GGA-PBEsol predicts that FeMn2Si2 (Immm) has a bulk modulus of 168 GPa.
r²SCAN predicts that tetragonal Rh5GaP (P4/mmm, #123) has a formation enthalpy of -0.5 eV/atom.